Calculated properties

Boltzmann equation in PET-MAD, on a structure that the potential relaxed and DFT didn't predicts that Be4TeSe3 in R3m (temperature: 300, grain: 20) has a mean lattice thermal conductivity in grains of 20 nm at 300 K by the Boltzmann equation in a learned potential of 7.57 W/(m K).

Boltzmann equation in PET-MAD, on a structure that the potential relaxed and DFT didn't predicts that LiScS₂ in R3̄m, no. 166 (temperature: 300, grain: 20) has a mean lattice thermal conductivity in grains of 20 nm at 300 K by the Boltzmann equation in a learned potential of 3.32 W/(m K).

Boltzmann equation in PET-MAD, on a structure that the potential relaxed and DFT didn't gives hafnium(IV) oxide in I4₁/amd, no. 141 (temperature: 300, grain: 20) a mean lattice thermal conductivity in grains of 20 nm at 300 K by the Boltzmann equation in a learned potential of 6.15 W/(m K).

Boltzmann equation in PET-MAD, on a structure that the potential relaxed and DFT didn't predicts that beryllium selenide in F4̄3m, no. 216 (temperature: 300, grain: 20) has a mean lattice thermal conductivity in grains of 20 nm at 300 K by the Boltzmann equation in a learned potential of 13.31 W/(m K).

Boltzmann equation in PET-MAD, on a structure that the potential relaxed and DFT didn't gives MgHfO₂F₂ in Cmmm, no. 65 (temperature: 300, grain: 20) a mean lattice thermal conductivity in grains of 20 nm at 300 K by the Boltzmann equation in a learned potential of 6.59 W/(m K).

Boltzmann equation in PET-OMat, on a structure that the potential relaxed and DFT didn't gives LiFeO2 in R-3m (temperature: 300, grain: 20) a mean lattice thermal conductivity in grains of 20 nm at 300 K by the Boltzmann equation in a learned potential of 4.11 W/(m K).

Boltzmann equation in PET-MAD, on a structure that the potential relaxed and DFT didn't predicts that ZnGa₂SnN₄ in I4̄, no. 82 (temperature: 300, grain: 20) has a mean lattice thermal conductivity in grains of 20 nm at 300 K by the Boltzmann equation in a learned potential of 8.97 W/(m K).

Boltzmann equation in PET-MAD, on a structure that the potential relaxed and DFT didn't gives LaMg2SbO6 in R3 (temperature: 300, grain: 20) a mean lattice thermal conductivity in grains of 20 nm at 300 K by the Boltzmann equation in a learned potential of 1.84 W/(m K).